First-principles data

formula  space group  theory  remark  top zone-centre optical mode [cm^-1]
HfWSn  I4/mmm  DFT-r2SCAN  without LO-TO splitting  206
Zr4PdPt3Ge4  P-43m  DFT-PBEsol  without LO-TO splitting  241
NaLiTa2S4  P-3m1  DFT-r2SCAN  without LO-TO splitting  431
RbLiI2O6  Pm  HSE12s  without LO-TO splitting  882